Simulation summary

Crystal & Symmetry & System & Functional & Result & measured \\
\hline
ZrTi5N6 & #12 & +1.2% uniaxial deformation along [100] & PET-OMat-S (machine-learned potential) & volume 10 Å³/atom & - \\
ScInN2 & #166 & - & DFT-PBEsol & single-crystal elastic constant C13 102.3 GPa; single-crystal elastic constant C33 358.9 GPa; single-crystal elastic constant C44 86.00 GPa & - \\
InAlP2 & #160 & - & DFT-PBEsol & calculated min. direct gap 1.106 eV & Al0.5In0.5P (alloy, F-43m): smallest direct gap 2.61 eV (film, 6e+17 carriers per cm³, p-type cladding layer in laser structure, photoreflectance) \\
In3Al & #139 & - & revTPSS & D(E) averaged from about 0.2 eV below to about 0.2 eV above E_F 0.408 states/eV per atom; mean magnitude of the group velocity on the Fermi surface 12.25 10⁵ m/s & - \\
CdZnS2 & #160 & -0.8% uniaxial deformation along [0001] & DFT-r2SCAN & average transverse strain 0.255 % & - \\
Si4GeSn3 & P2 & +3% uniaxial strain along [010], other dimensions held & DFT-r2SCAN & D(E) averaged from about 0.2 eV below to about 0.2 eV above E_F 0.019 states/eV per atom; strain-induced change in total energy 7.679 meV per atom; uniaxial stress (+ tensile, − compressive) 3.274 GPa & - \\
WVS4 & #187 & - & DFT (LDA) & D(E) averaged from about 0.2 eV below to about 0.2 eV above E_F 0.499 states/eV per atom; maximum atom-resolved spin moment 0.000 Bohr magnetons & - \\
Cu3In2AlO6 & #164 & (10-10) in-plane biaxial strain of -0.5% & SevenNet-l3i5 (machine-learned potential) & volume 13 Å³/atom & - \\
Ge5Si9 & #160 & +1.5% [0001] uniaxial strain, lateral dimensions fixed & DFT (LDA) & conduction-band effective mass 0.26 m_e & - \\
ice VIII (water) & - & under +5.4% shear between [110] and [001] & PBE+D3 & calculated band gap E_g 5.4 eV & unstrained H2O (ice, P63/mmc): optical gap 7.4 eV (ultraviolet absorption edge) \\
Sr4P2O & #139 & at the lattice parameters of Sr4As2O & DFT-PBE & nearest-neighbor distance averaged over all atoms 2.762 Å; average P-site bond length (9 nearest neighbors) 3.377 Å & - \\
VFeSi & #216 & - & PET-OMat-S (machine-learned potential) & bulk modulus K 176 GPa & - \\
fcc nickel & - & (001) in-plane biaxial strain of -1.5% & SevenNet-0 (machine-learned potential) & strain-induced change in total energy 3.833 meV per atom; mean in-plane normal stress in the tension-positive convention -3.925 GPa & - \\
calcium tin oxide & #38 & - & DFT-r2SCAN & energy relative to the Pm-3m phase -13.61 meV per atom & - \\
SrTl & #221 & (001) in-plane biaxial strain of -1.2% & DFT-PBEsol & D(E) averaged from about 0.2 eV below to about 0.2 eV above E_F 0.558 states/eV per atom; mean magnitude of the group velocity on the Fermi surface 7.738 10⁵ m/s; strain-induced change in total energy 1.815 meV per atom; mean in-plane normal stress in the tension-positive convention -0.684 GPa & - \\
GaAlP2 & #115 & (110) in-plane biaxial strain of +2.4% & DFT-PBEsol & lowest optical-branch frequency at the BZ center (negative for an imaginary mode) 118.7 1/cm; relative permittivity ε_r (electronic contribution, averaged over directions) 9.629 & - \\